ordered GaTe<sub>0.625</sub>Se<sub>0.375</sub> (Pm, monoclinic), 36% unlike-species pairs, Pm ordering; HSE06+D3; atomic volume 28.7 Å³/atom
NbCr<sub>3</sub>C<sub>4</sub> (Pm-3m, cubic), -1% isotropic strain within the (001) plane; SCAN+rVV10; magnetic moment per atom 0.80 μB per atom